First-principles data

According to r2SCAN meta-GGA, C₂TiV (space group P6₃/mmc) (ISPIN = 1) has a formation energy from the elements of -0.70 eV per atom.

According to HSE06 hybrid DFT, Tl₂CO₃·H₂O (space group C2) has a computed minimum direct energy gap of 4.12 eV.

According to PBE force theorem, Cl₆GeMnRb₂ (space group Fm-3m) (transition: Néel) has a Weiss constant θ from force-theorem Jij of -88 K and an energy width of the spin-wave dispersion within the force-theorem approach of 8 meV.

According to PBEsol+DMFT at 600 K with a fixed double counting, paramagnetic, CuCo3S4 (space group I-42m) (double counting: fixed, kelvin: 600) has a paramagnetic DMFT band gap of 0.0 eV, a DMFT mass enhancement of 2.5, a DMFT Sommerfeld coefficient per mole of formula units of 56.4 mJ/(mol K²), a maximum persistent local moment μ_loc (one Cartesian component, paramagnetic DMFT) of 1.1 μB and a largest equal-time local moment along one axis in DMFT of 1.83 μB.

At the HSE06 hybrid DFT level, FLi₃S (space group P6₃/mmc) shows a computed energy gap of 4.93 eV.

According to DFT (PBE), CrPd₃Zn₂ (space group P4/mmm) has a cell volume per atom of 14.5 A^3/atom.

According to DFT (PBE), Cr₃Cs₄Ni₃S₈ (space group Cmm2) has a computed energy gap of 0.58 eV.

According to r2SCAN meta-GGA, NO₂Si (space group R3) has a mass per unit volume of 2.10 g/cm³ and an energy of cohesion of 6.04 eV per atom.